First-principles data

CdGa$_2$GeO$_6$ (space group C2/c, monoclinic) | GGA-PBEsol | average volume per atom 12.8 A^3/atom
HfZrMo$_4$O$_{16}$ (space group C2, monoclinic) | r²SCAN | average volume per atom 12.9 A^3/atom
CrMoRu6 (space group P-6m2) | SevenNet-l3i5 (machine-learned potential) | average volume per atom 14.0 A^3/atom
Mo$_6$SbAs (space group Pm$\bar{3}$, cubic) | r²SCAN | average volume per atom 15.8 A^3/atom